Simulation summary

## a shorted capacitor of polar (Pca21) HfO2 (001) between VO2-ended SrVO3(001) electrodes, 8 cation planes thick, cubic perovskite SrVO3 strained to fit the film, abrupt single-domain model, polarization counted from cubic fluorite, at the interface that the polarization points away from
r2SCAN+rVV10 results
remark: not checked against measurements; the electrode is strained by up to 7.2%; an electrode reconstructed
number of contacts from film Hf to electrode V, normalized by interface area: 15.3 per nm²
minimum Hf(film)–V(electrode) interatomic distance d_min: 3.04 angstrom
average Hf–V contact length (Hf in the film, V in the electrode): 3.60 angstrom

## shorted metal-ferroelectric-metal structure of Pca2_1 HfO2(001) with N-terminated VN(111) as top and bottom electrodes, 8 cation planes thick, rock-salt VN strained to fit the film, abrupt single-domain model, polarization counted from cubic fluorite, at the interface that the polarization points away from
r2SCAN+rVV10 results
remark: not checked against measurements; an electrode reconstructed; the film reconstructed here
number of contacts from film Hf to electrode V, normalized by interface area: 12.7 per nm²
minimum Hf(film)–V(electrode) interatomic distance d_min: 2.84 angstrom
average Hf–V contact length (Hf in the film, V in the electrode): 3.50 angstrom